Simulation summary

When CsLiTa2O6 in Fm-3m is calculated with DFT (PBE) (remark: doubtful), the orientationally averaged effective hole mass (harmonic average) is 1.531 m₀.

When W3MoS6Se2 in Imm2, no. 44 (biaxially strained by +2% in the (010) plane) is calculated with GFN1-xTB (tight binding), the orientationally averaged effective hole mass (harmonic average) is 0.815 m₀, the strain-induced change in total energy is 9.086 meV atom⁻¹ and the average in-plane normal stress (+ tensile, − compressive) is 4.021 GPa.

We ran DFT-LDA on the rubidium scandium oxide RbScO2 in P6_3/mmc, no. 194 and found that its orientationally averaged effective hole mass (harmonic average) is 1.286 m₀.

We ran DFT (PBEsol) on orthorhombic Ca3NAs and found that its orientationally averaged effective hole mass (harmonic average) is 0.246 m₀.

When the scandium yttrium aluminum nitride Sc2YAl2N5 in C2/m, no. 12 is calculated with rev-vdW-DF2, the orientationally averaged effective hole mass (harmonic average) is 0.416 m₀.

We ran r2SCAN meta-GGA on the lead zirconium hafnium oxide Pb2ZrHfO6 in Amm2, no. 38 (remark: doubtful) and found that its orientationally averaged effective hole mass (harmonic average) is 0.581 m₀.

We ran BLYP on a sheet of W3S5Se (remark: doubtful) and found that its orientationally averaged effective hole mass (harmonic average) is 0.444 m₀.

We ran r2SCAN meta-GGA on cubic SrHfO3 in Pm-3m (remark: doubtful) and found that its orientationally averaged effective hole mass (harmonic average) is 1.245 m₀.

When CsKNiF6 in F-43m is calculated with DFT (PBE) (remark: doubtful), the orientationally averaged effective hole mass (harmonic average) is 7.364 m₀.

When the scandium indium gallium oxide ScIn2GaO6 in R3, no. 146 is calculated with DFT (PBE) (remark: doubtful), the orientationally averaged effective hole mass (harmonic average) is 1.650 m₀.

We ran DFT (PBE) on NaBiSn2O6 in P4mm (remark: doubtful) and found that its orientationally averaged effective hole mass (harmonic average) is 1.984 m₀.

We ran DFT (PBEsol) on the sodium tin tungsten oxide Na2SnWO6 in R-3, no. 148 and found that its orientationally averaged effective hole mass (harmonic average) is 3.029 m₀.

When Ga3AlO6 in Cm (+1% biaxial strain in the (100) plane, other dimensions held) is calculated with RPBE, the orientationally averaged effective hole mass (harmonic average) is 3.789 m₀.

When KInP2S7 in C2 (-2.25% biaxial strain in the (001) plane) is calculated with DFT (PBEsol), the orientationally averaged effective hole mass (harmonic average) is 0.751 m₀, the strain-induced change in total energy is 3.450 meV atom⁻¹ and the average in-plane normal stress (+ tensile, − compressive) is -1.316 GPa.

When Mg2SiGeO6 in R3, no. 146 is calculated with r2SCAN meta-GGA (remark: doubtful), the orientationally averaged effective hole mass (harmonic average) is 2.606 m₀.

We ran DFT-LDA on Te3Cl2 in P2_1/c, no. 14 (remark: doubtful) and found that its orientationally averaged effective hole mass (harmonic average) is 1.817 m₀.

When MnSe2O6 in P2_1/c, no. 14 (+3% strain along [001], no Poisson relaxation) is calculated with r2SCAN meta-GGA (remark: doubtful), the orientationally averaged effective hole mass (harmonic average) is 3.218 m₀.

We ran DFT (PBEsol) on ZrSiC2 in P6_3mc, no. 186 and found that its orientationally averaged effective hole mass (harmonic average) is 0.199 m₀.

We ran DFT-LDA on InBN2 in P-62m, no. 189 (remark: doubtful) and found that its orientationally averaged effective hole mass (harmonic average) is 0.675 m₀.

When LiAgTa2O6 in R3 (-1.5% biaxial strain in the (0001) plane, other dimensions held) is calculated with DFT (PBE) (remark: doubtful), the orientationally averaged effective hole mass (harmonic average) is 1.859 m₀.

We ran mBJ on the gallium aluminum arsenide GaAl2As3 in Imm2, no. 44 (uniaxial [100] strain of -1.2%) and found that its orientationally averaged effective hole mass (harmonic average) is 0.266 m₀.

When AlBN2 in Amm2 (at 2 GPa) is calculated with rev-vdW-DF2, the orientationally averaged effective hole mass (harmonic average) is 1.134 m₀.

We ran DFT (PBEsol) on PbZrO2Se in P4/mmm (at 20 GPa) (remark: doubtful: the cells may differ in a second way, such as a distortion that only some of them made, so their differences needn't come from the stated change) and found that its orientationally averaged effective hole mass (harmonic average) is 0.117 m₀.

When ordered Si0.5Ge0.125Sn0.375 in Cm, no. 8 is calculated with r2SCAN meta-GGA (remark: doubtful: the gap is so narrow that the bands may be inverted), the orientationally averaged effective hole mass (harmonic average) is 0.105 m₀.

We ran revPBE on Zn2Sc2O5 in P63/mmc and found that its orientationally averaged effective hole mass (harmonic average) is 0.883 m₀.

We ran DFT-LDA on Ba4Y2ScInSe10 in Cm, no. 8 and found that its orientationally averaged effective hole mass (harmonic average) is 0.441 m₀.

When YGe2SbTe5 in P3m1, no. 156 (P = 1 GPa) is calculated with rev-vdW-DF2, the orientationally averaged effective hole mass (harmonic average) is 0.134 m₀.

When ordered In0.5Al1.5O3 in Cm, no. 8 (lattice parameters set to InGa3O6 values) is calculated with DFT (PBEsol), the orientationally averaged effective hole mass (harmonic average) is 5.697 m₀.

We ran DFT (PBE) on the tin zinc fluoride Sn2ZnF6 in Immm, no. 71 (remark: doubtful) and found that its orientationally averaged effective hole mass (harmonic average) is 3.528 m₀.

When Ge8SSe5Te2 in Pm is calculated with r2SCAN meta-GGA, the orientationally averaged effective hole mass (harmonic average) is 0.370 m₀.

When Mg2SnSiO6 in Cm is calculated with AM05 (remark: doubtful), the orientationally averaged effective hole mass (harmonic average) is 4.103 m₀.

We ran PBE+U on the copper indium aluminum oxide Cu2InAlO4 in P-3m1, no. 164 (lattice parameters set to Cu2GaAlO4 values) (remark: doubtful) and found that its orientationally averaged effective hole mass (harmonic average) is 2.124 m₀.